Calculated properties

We ran r2SCAN+rVV10 on a P4mm BaTiO3(001) slab between two RuO2-terminated SrRuO3(001) electrodes held at the same potential (13 cation planes thick, ending in BaO, cubic perovskite SrRuO3 strained to fit the film, abrupt single-domain model, at the interface that the polarization points toward) (remark: not checked against measurements) and found that its areal density of contacts from the film's O to the electrode's Ru is 6.4 per nm², its shortest length of contacts from the film's O to the electrode's Ru is 2.04 Å, its mean length of contacts from the film's O to the electrode's Ru is 2.04 Å, its areal density of contacts from the film's Ba to the electrode's O is 25.4 per nm², its shortest length of contacts from the film's Ba to the electrode's O is 2.82 Å and its mean length of contacts from the film's Ba to the electrode's O is 2.82 Å.

We ran r2SCAN+rVV10 on a shorted capacitor of polar (Pca21) Hf0.5Zr0.5O2 (001) between Ru(0001) electrodes (8 cation planes thick, ordered alloy, hcp Ru strained to fit the film, abrupt single-domain model, polarization counted from cubic fluorite, at the interface that the polarization points toward) (remark: not checked against measurements; the electrode is strained by up to 5.9%) and found that its areal density of contacts from the film's O to the electrode's Ru is 7.6 per nm², its shortest length of contacts from the film's O to the electrode's Ru is 2.15 Å, its mean length of contacts from the film's O to the electrode's Ru is 2.19 Å, its areal density of contacts from the film's Zr to the electrode's Ru is 20.2 per nm², its shortest length of contacts from the film's Zr to the electrode's Ru is 2.68 Å and its mean length of contacts from the film's Zr to the electrode's Ru is 3.35 Å.